First-principles data

Task: estimate the PBEsol result for the band of the bend of OH bonded to Hf and Si (one mode per cell) at the reacting site before the step O-HfBr3* + H → O-HfBr2* + HBr (earlier: HfBr4 binds at O-H and loses Br as HBr) on OH-terminated α-cristobalite SiO2(101) with 4.9 single Si-OH groups per nm² (cell area 1.6 nm²) (remark: such values missed their lab check in r2SCAN+rVV10).
Answer: harmonic normal-mode frequency 1161 cm⁻¹